DFT results

Compound & Case & Method & Remark & Mean polar displacement of Ba along a [Å] & Mean polar displacement of Ba along b [Å] & Mean polar displacement of Ba along c [Å] \\
\hline
BaO:Mg (rock salt, 1 Mg_Ba in 16 f.u.) & fully relaxed, R3m, pseudocubic setting, a ≤ b ≤ c & r²SCAN+rVV10 & not checked against measurements; includes local shifts around the defects & 0.057 & 0.057 & 0.057 \\